low-density amorphous InGaZnO4 (4.75 g/cm³), Ga atom (neighbours O at 1.84, 1.85, 1.86 and 1.95 Å; nearest metal Ga at 3.20 Å; 1.86 Å from the defect) at an O vacancy (charge +2; the missing O was bonded to 1 In and 2 Ga; nearest metals Ga at 1.9 Å, Ga at 2.0 Å, In at 2.4 Å, Ga at 3.3 Å and Ga at 3.5 Å)
functional: LAK on r2SCAN geometries
remark: such values missed their lab check; a learned potential made the glass
⁷¹Ga NMR quadrupolar coupling parameter C_Q: 18.1 MHz
EFG asymmetry parameter η: 0.52